DFT results

the aqueous cleavage of the Si-C bond of Si(OH)3-CH2SiH3 (a cluster model of SiC or SiCO) by F⁻, 3 further explicit waters, etchant at 1 mol/L, associative path by r²SCAN-D4/SMD//B3LYP-D4 (remark: this method missed its lab check; in ωB97M-V/SMD it lies below a neighboring minimum, so is no barrier from that side) -> Gibbs energy of the first transition state relative to the separated reactants (Si-F forms, 25 °C) 42.4 kJ/mol
amorphous indium gallium zinc oxide with an atomic ratio of In:Ga:Zn = 3:1:1, Zn atom (neighbours O at 2.03, 2.03, 2.04 and 2.09 Å; nearest metal Zn at 3.14 Å; 4.59 Å from the defect) at an O vacancy (charge +1; the missing O was bonded to 2 In and 1 Ga; nearest metals Ga at 1.8 Å, In at 2.0 Å, In at 2.9 Å, In at 3.3 Å and Zn at 3.3 Å) by LAK on r²SCAN geometries (remark: a learned potential made the glass; this form is never the stable one in HSE06) -> net s spin on the atom (in its PAW sphere) 0.009 electrons, net p spin on the atom (in its PAW sphere) 0.006 electrons, net d spin on the atom (in its PAW sphere) 0.002 electrons
amorphous InGaZnO4 with 6.9 OH per nm², C atom (in CO2; bonded to 2 O, and to O of the surface) of reacted CO2 (turned into CHO3 (with OH from the slab, on In and Zn)), coverage 0.86 per nm² by r²SCAN ΔSCF on r²SCAN+rVV10 geometries (remark: not checked against measurements; one small patch, and a learned potential made the glass; the surface is metastable, as it has a lower form; other products may be lower) -> initial-state part of the C 1s shift (relative to C bonded to 2 O in gaseous CO2) 0.07 eV
SiOCH, modeled as methylated amorphous SiO$_2$ with 2.8 Si-CH$_3$ and 1.4 OH per nm², TiI4 adsorbed, A = 1.45 nm², P = 10 Pa by transition-state theory on ωB97M-V//r²SCAN+rVV10 (remark: not checked against measurements; one patch of a glass that a learned potential made; the slab may have a lower form) -> log10 of the equilibrium fractional coverage by the intact molecule, ignoring reactions (250 °C) -7.8
NiAl (nickel monoaluminide) (space group #221), Ru at the Ni position by DFT-r2SCAN (remark: not checked against measurements) -> solution energy (against bulk Ru and bulk Ni) -0.09 eV
non-crystalline Ga$_2$O$_3$, O atom (bonded to 3 Ga at 1.85 to 1.96 Å) (the higher in coupling of 2 such), non-defective cell, melt-quench realization 2 by HSE06 on r²SCAN geometries (remark: such values missed their lab check; a learned potential made the glass) -> quadrupole coupling C_Q of ¹⁷O 5.39 MHz
gas-phase reaction Si(nPr)(OMe)3 + H2O → Si(OH)(OMe)3 + C3H8 by transition-state theory on PBE0-D3(BJ) (remark: not checked against measurements; the barrier from the reactants' complex may be much higher) -> log10 of the rate per molecule in s⁻¹ under 100 Pa of the co-reactant (200 °C) -16.6, log10 of the rate per molecule in s⁻¹ under 100 Pa of the co-reactant (300 °C) -13.5, log10 of the rate per molecule in s⁻¹ under 100 Pa of the co-reactant (400 °C) -11.3
step in which adsorbed CH3CHC(O)CCHC and adsorbed O react to give adsorbed CH2CHC(O)CCHC and adsorbed OH on Mo(110) by r²SCAN+rVV10//rev-vdW-DF2 (remark: the same calculation in rev-vdW-DF2 missed its lab check) -> activation barrier from the separately adsorbed reactants 1.52 eV
neutral H atom interacting with a neutral Fe atom in vacuum, lowest electronic state found, relative to the separated-atom limit by scalar-relativistic PBE0 (remark: not checked against measurements) -> interaction energy (0.05 Å apart) 5224.1 eV, interaction energy (0.07 Å apart) 3309.2 eV, interaction energy (0.1 Å apart) 1961.2 eV, interaction energy (0.125 Å apart) 1385.1 eV, interaction energy (0.15 Å apart) 1028.7 eV, interaction energy (0.2 Å apart) 618.5 eV
gallium zinc oxide (amorphous, 1 Ga per 1 Zn), H atom (neighbours Ga at 1.73 Å (which has 3 O), Zn at 1.84 Å (3 O); nearest O at 2.63 and 2.65 Å) at an O vacancy holding one H (charge 0; as H on metal; the missing O was bonded to 2 Ga and 2 Zn; nearest metals Ga at 1.6 Å, Ga at 1.7 Å, Zn at 2.1 Å, Zn at 2.4 Å and Zn at 2.9 Å) by DFT-r2SCAN (remark: a learned potential made the glass; this form is never the stable one in HSE06) -> net s spin on the atom (in its PAW sphere) 0.067 electrons
gas-phase reaction Ta(CF3)F4 → TaF4 + CF3 by PBE0-D3(BJ) -> Ta-C distance to the leaving ligand in the reactant 2.198 Å, total Wiberg-Mayer bond order to the leaving ligand 0.71, relaxed force constant of the bond that breaks 190 N/m, Bader charge on the leaving ligand in the reactant -0.49 e, electronic dissociation energy to unrelaxed fragments 308 kJ/mol
AlH$_2$(CH$_2$CHCH$_2$)(ads) on CoAl(110) with Al/Co termination by optB88-vdW//rev-vdW-DF2 (remark: the same calculation in rev-vdW-DF2 missed its lab check; some starts fell apart, so it may be short-lived) -> adsorption energy (negative if bound) -3.44 eV, formation energy (against Al(s), CH4(g) and H2(g)) 0.47 eV
monoclinic (P21/c) HfO2 with La on 12.5% of the cation sites and Nb on 12.5% of the cation sites, stress-free, one quasi-random Hf24La4Nb4O64 cell by r²SCAN+rVV10 -> monoclinic angle 98.8 degrees, volume per cation site 35.80 Å³
baddeleyite (zirconia), Ca$_{\mathrm{i}}$ migration, path: the lowest for long-range travel within one plane, charge +2 by DFT-PBEsol (remark: a rival form or path lies close; not checked against measurements) -> lowest principal value of the saddle's elastic dipole less the ground state's orientation average (positive if it expands the crystal) 3.8 eV, middle principal value of the saddle's elastic dipole less the ground state's orientation average (positive if it expands the crystal) 4.3 eV, highest principal value of the saddle's elastic dipole less the ground state's orientation average (positive if it expands the crystal) 11.2 eV
gas-phase reaction HfBr4 → HfBr3 + Br by a collision-limit estimate on ωB97M(2)//PBE0-D3(BJ) with Lindemann falloff (remark: not checked against measurements) -> log10 of an upper bound on the rate constant in s⁻¹ (300 °C, in 100 Pa of N2) -22.7
oxidative addition Ni(CO)$_3$(g) + Si$_2$H$_6$(g) → Ni(SiH$_3$)$_2$(CO)$_3$(g) by PW6B95-D3(BJ)//ωB97X-D3(BJ) (remark: the same calculation in ωB97M-V missed its lab check on activation energies) -> activation enthalpy at 298 K (from separated reactants, singlet path) 9.1 kJ/mol
organosilicate glass (SiCOH) with CH2 as a quarter of its bridges (modelled as Si32C16O48H32), reaction Si-C + HCl → Si-Cl + H-C of one molecule with one Si-C bond, at one 1.9 Å bond picked for a low product, with the attacked Si bonded to 1 O and 3 C, and the leaving C to 2 H and 2 Si at angles of 108°, 109° and 117° to the bond by PBE0-D3(BJ) on r²SCAN+rVV10 geometries (remark: the glass is a bond-switching model) -> theoretical gap of the cell at Γ (before the molecule comes) 7.13 eV, theoretical gap of the cell at Γ (with the molecule beside it, before it reacts) 7.10 eV, theoretical gap of the cell at Γ (at the transition state) 6.26 eV, theoretical gap of the cell at Γ (in the product) 7.20 eV
gas-phase reaction ZnMe2 + HF → ZnMeF + CH4 by transition-state theory on CCSD(T)//PBE0-D3(BJ) (remark: not checked against measurements; the barrier from the reactants' complex may be much higher) -> log10 of the rate per molecule in s⁻¹ under 100 Pa of the co-reactant (200 °C) -0.7, log10 of the rate per molecule in s⁻¹ under 100 Pa of the co-reactant (300 °C) 0.1, log10 of the rate per molecule in s⁻¹ under 100 Pa of the co-reactant (400 °C) 0.7
amorphous indium gallium zinc oxide with an atomic ratio of In:Ga:Zn = 2:1:1, In atom (neighbours O at 2.05, 2.07, 2.11 and 2.31 Å; H at 1.88 Å; nearest metal Ga at 3.12 Å; 1.88 Å from the defect) at an O vacancy holding one H (charge +1; as H on metal; the missing O was bonded to 4 In; nearest metals In at 2.0 Å, In at 2.3 Å, In at 2.5 Å, In at 2.7 Å and In at 3.6 Å) by LAK on r²SCAN geometries (remark: such values missed their lab check, which had only other elements; a learned potential made the glass) -> quadrupole coupling C_Q of ¹¹⁵In -134 MHz, field-gradient asymmetry η 0.71
gas-phase reaction PCl2(SMe) → PCl2 + SMe by a collision-limit estimate on r²SCAN-D4//PBE0-D3(BJ) (remark: not checked against measurements) -> log10 of an upper bound on the high-pressure rate constant in s⁻¹ (200 °C) -8.5, log10 of an upper bound on the high-pressure rate constant in s⁻¹ (300 °C) -3.8, log10 of an upper bound on the high-pressure rate constant in s⁻¹ (400 °C) -0.5
adsorbate-free Rh (111) facet, surface Rh atom (bonded to H and 9 Rh; level with the adsorbate-free surface's top heavy atom; one of 6 alike) beside reacted SiH3(NiPr2) (split into C6H14NSi (on Rh) and 3 × H (on Rh)), θ = 1.01 nm⁻² by r²SCAN+rVV10 (remark: other products may be lower) -> bond length Rh-H 1.87 Å, shortest bond length Rh-Rh 2.61 Å, longest bond length Rh-Rh 2.74 Å
free-standing Hf$_{0.5}$Zr$_{0.5}$O$_2$ slab (parent phase: polar orthorhombic Pca21, orientation: (110), cation layers: 8), c-axis polarization, alternating hafnium and zirconium planes, H$_2$O uptake of 3 per 37 Å² per side by PBEsol on r²SCAN+rVV10 geometries (remark: not checked against measurements; sensitive to the arrangement of H) -> magnitude of the difference between its faces' vacuum levels 0.01 eV
alpha-silicon nitride, O at the N position, Wyckoff 6c, CN = 3 (Si), d$_{avg}$ = 1.73 Å by r²SCAN with HSE06 band edges (remark: the host's gap may be too narrow; this method missed its lab check) -> transition level above valence band (+1/-1) 4.22 eV, transition level below conduction band (+1/-1) 1.91 eV
Cl⁻ + Zn(SiCl$_3$)⁺ ion-pair channel of gas-phase Zn(SiCl$_3$)Cl under electron impact by PBE0-D3(BJ)//ωB97X-D3(BJ) (remark: not checked against measurements) -> thermochemical threshold energy at 0 K 8.16 eV
reaction Ru(EtCp)(dmpd)* → Ru(EtCp)* + dmpd* on Ru(0001) precovered with 7.5 O per nm², 1.59 nm² cell, dmpd: 2,4-dimethylpentadienyl by harmonic transition-state theory on r²SCAN+rVV10//rev-vdW-DF2 (remark: the same calculation in rev-vdW-DF2 missed its lab check on clean surfaces' barriers; the path may rise further; only an estimate, as no saddle converged; may be too fast, as any rise to the separated fragments isn't counted) -> log10 of the forward rate constant in s⁻¹ (200 °C) -11.0, log10 of the forward rate constant in s⁻¹ (300 °C) -6.6, log10 of the forward rate constant in s⁻¹ (400 °C) -3.4, log10 of the reaction probability per collision from the gas (300 °C, if the layer doesn't block it) -9.7
reaction SiBr* + H* → HBr* + Si* on Si-terminated TiSi(210) (axes b < c < a) by RPBE//rev-vdW-DF2 (remark: only an estimate, as no saddle converged) -> activation barrier from the separately adsorbed reactants 1.09 eV
KNb$_4$O$_6$ (space group #123), at the r2SCAN equilibrium geometry by HSE06 + Boltzmann transport with a constant mean free path (remark: not checked against measurements) -> transverse orbital magnetoresistance Δρ/ρ (averaged over three axes, with field times mean free path at 100 T nm) 0.32 %, transverse orbital magnetoresistance Δρ/ρ (averaged over three axes, with field times mean free path at 1000 T nm) 14 %, longitudinal orbital magnetoresistance Δρ/ρ (averaged over three axes, with field times mean free path at 100 T nm) 0.079 %, longitudinal orbital magnetoresistance Δρ/ρ (averaged over three axes, with field times mean free path at 1000 T nm) 3.2 %
amorphous indium gallium zinc oxide with an atomic ratio of In:Ga:Zn = 1:4:1, O atom (bonded to 2 Ga and 1 Zn; 3.44 Å from the defect) at an O vacancy holding two H (charge 0; as two H on metals; the missing O was bonded to 3 Ga; nearest metals Ga at 1.8 Å, Ga at 2.0 Å, Ga at 2.4 Å, Ga at 2.8 Å and Zn at 3.2 Å) by HSE06 on r²SCAN geometries (remark: such values missed their lab check; a learned potential made the glass) -> quadrupole coupling C_Q of ¹⁷O 5.13 MHz
Ge–Si bond cleavage in GeH(OH)$_2$-SiH$_3$ (a cluster model of SiGe) by HF in aqueous solution, microsolvated by 3 extra waters, 1 mol/L etchant, associative route, not the most favorable path found by LC-ωPBE-D3(BJ)/SMD//B3LYP-D4 (remark: this method missed its lab check; ωB97M-V's barriers for Ge and SiGe are far above those from measured etch rates) -> Gibbs energy barrier at 25 °C (largest rise from the reactants or any minimum reached first) 175.7 kJ/mol
bare wurtzite ZnO(10-10), ordered monolayer of the thiol C8H18S (R-SH → RS* + H*, R = octyl, H* on a surface anion), 3.98 molecules per square nanometre, with 2 in the computational cell by r²SCAN+rVV10 on rev-vdW-DF2 geometries (remark: this kind of calculation missed its lab check; such changes were mostly too negative) -> change in work function on coating (the step in the vacuum level, with no band bending) -0.68 eV
gas-phase reaction Hf(vinyl)(OMe)3 → HfH(OMe)3 + C2H2 by CCSD(T)//PBE0-D3(BJ) (remark: not checked against measurements) -> reaction enthalpy at 298 K 172.6 kJ/mol
Si$_2$CN$_4$ (silicon carbodiimide nitride) (space group #41), Ga at the Si position by DFT-HSE06 (remark: not checked against measurements) -> emission width at 300 K (electron capture at charge 0) 0.57 eV